* La2Ni2Se (No. 194): r2SCAN enthalpy of formation -1.1 eV per atom
* (331)-oriented InSbTh2 surface (No. 225): r2SCAN+rVV10 surface energy per unit area 0.9 J/m^2
* KS2Sb (No. 13): PBEsol ρ 3.63 g/cm^3, signed distance to the hull of all other phases (positive above) 22 meV atom⁻¹; vs observed: KS2Sb (C2/c): density 3.19 g/cm³ (direct density measurement)
* AgCuO4V (No. 62): r2SCAN magnetization M 0.0 μ_B/atom
* Hf3TaWSi3N (P-31m), (10-12) surface: r2SCAN surface energy per unit area 2.5 J/m^2
* LiMg2Al2PTe4 (P21): HSEsol enthalpy of formation -0.8 eV per atom
* AuNbTa (No. 129): PBEsol theoretical VBM–CBM gap 0.0 eV
* (001)-oriented InPt2Rb2 surface (No. 71): r2SCAN+rVV10 vacuum work function 1.7 eV
* GdI7MoO24Sn (No. 1): HSE06 theoretical VBM–CBM gap 3.8 eV
* (010)-oriented Ni3Y5 surface (No. 63): r2SCAN (remark: on (010), C next to Y, H to Ni) EFS(CH4 dissociation, adjacent fragments, r²SCAN) -1.03 eV
* marcasite-type NiSe2 (Pnnm): HSE06 theoretical lowest direct bandgap 1.60 eV, theoretical E_gap with SO coupling 1.22 eV
* Ca3FeNb3O13Rb (No. 4): r2SCAN enthalpy of formation -2.9 eV per atom
* CsGaC9Te2 (C2/m): r2SCAN+rVV10 enthalpy of formation -0.2 eV per atom
* (100)-oriented Ba4P2S surface (No. 122): r2SCAN r2SCAN Ead(H2O) -1.06 eV
* α-AlF3: r2SCAN ρ 3.24 g/cm^3, signed distance to the hull of all other phases (positive above) -3833 meV atom⁻¹, energy of cohesion 5.43 eV per atom; vs observed: density 3.197 g/cm³ (293 K), cohesive energy 2067.5 kJ/mol, or 5.3571 eV per atom (298.15 K, enthalpy of atomisation at 298 K)
* Ca4(CN2)N2 (Pnma), (100) surface: r2SCAN r2SCAN molecular adsorption energy of CH4 -0.16 eV
* O8Se2Sn (No. 147): HSEsol enthalpy of formation -0.9 eV per atom
* (0001)-oriented CoNNi6 surface (No. 148): r2SCAN vacuum work function 5.2 eV
* C8GeSi7 (No. 156): r2SCAN+rVV10 enthalpy of formation -0.2 eV per atom
* TeTi (No. 187), face: (0 0 1): PBEsol, with faces that a learned potential relaxed and DFT didn't 5 nm particle formation energy from slabs optimized with a machine learning potential rather than DFT -0.557 eV per atom
* AsOSmZn (No. 129): r2SCAN (remark: 4f moments left out) magnetization M 0.0 μ_B/atom
* CaHfN15OY14 (No. 123): r2SCAN+rVV10 γ (most stable face and termination) 0.92 J/m^2, work function Φ for the most stable facet and termination 1.28 eV
* As2Ca3Ga2S2 (No. 194): r2SCAN ρ 3.80 g/cm^3, signed distance to the hull of all other phases (positive above) 1 meV atom⁻¹, energy of cohesion 4.14 eV per atom
* La4O13Si4 (No. 2): LDA cell volume per atom 13 Å3/atom